Within r2SCAN+rVV10, GaMe3 adsorbed on bare Ir(111) (coverage 0.98 per nm², reacted: split into GaCH3 (on Ir) and 2 × CH3 (on Ir), 2 Ga-C bonds opened) (remark: this method missed its lab check; other products may be lower) is found to have an adsorption energy with surface reaction, referenced to the gas-phase molecule (exothermic negative) of -3.21 eV.

Within HSE06 ΔSCF on r2SCAN+rVV10 geometries, a C atom (bonded to H, 2 C and Al; one of 3 alike) of gaseous triisopropylaluminium (Al(iPr)3) (isolated gas-phase molecule) (remark: its lab check passed, but lacked some of these elements) is found to have a C 1s XPS binding energy on the vacuum scale with single-line experimental calibration of 289.37 eV and a ΔBE(C 1s) vs. gas-phase CH4 (reference C bonded to 4 H) of -1.47 eV.

the gas-phase dissociative electron attachment e⁻ + Ir(acac)(chd) → Ir(chd) + acac⁻ (acac: acetylacetonato, chd: 1,3-cyclohexadiene) was studied in r2SCAN-D4//ωB97X-D3(BJ) (remark: not checked against measurements), where its thermodynamic threshold (T = 0 K) equals 2.45 eV.

SiCl3 adsorbed on Si-terminated TiSi(210) (axes b < c < a) was studied in optB88-vdW//rev-vdW-DF2 (remark: the same calculation in rev-vdW-DF2 missed its lab check), where its energy of formation from HCl(g), SiH4(g) and H2(g) equals -4.09 eV.

Within DFT (r2SCAN), boron on a lattice site (B_Ge) in Ge (net charge -1 e) is found to have a shortest B–Ge distance around B (×4) of 2.16 Å and a harmonic boron–germanium stretch constant for the 4 closest germanium atoms of 5.7 eV/Å².

An O atom (neighbours Zn at 1.97 Å (which has 4 O), Ga at 1.97 Å (5 O), Zn at 2.03 Å (5 O); 3.22 Å from the defect) at an O vacancy holding two H (charge 0; as two H on metals; the missing O was bonded to 2 Ga and 1 Zn; nearest metals Ga at 1.7 Å, Zn at 1.9 Å, Ga at 2.9 Å, Zn at 3.4 Å and Zn at 3.6 Å) in amorphous gallium-zinc oxide (1:5 Ga:Zn) was studied in DFT (r2SCAN) (remark: such values missed their lab check; a learned potential made the glass; includes a lasting rearrangement of the glass), where its C_Q(¹⁷O) equals 5.45 MHz and its η_Q equals 0.42.

Lu,Ta-codoped polar orthorhombic Hf0.5Zr0.5O2 (Pca2₁) with 3.12% Lu and 3.12% Ta on the cation sites (fully relaxed, single Hf15Zr15LuTaO64 SQS) was studied in DFT-LDA (remark: not checked against measurements), where its calculated bandgap (counting any defect levels) equals 3.68 eV.

Within DFT (PBEsol), tetragonal (P42/nmc) HfO2 with Ce on 3.12% of the cation sites (stress-free, one quasi-random Hf31CeO64 cell) (remark: the same calculation in r2SCAN+rVV10 missed its lab check; functionals disagree widely) is found to have an average low-frequency dielectric constant at constant strain of 81.5, a smallest principal component of the clamped static dielectric tensor of 18.7, a middle eigenvalue of the static dielectric tensor at fixed strain of 110.4 and a highest principal static k value at fixed strain of 115.3.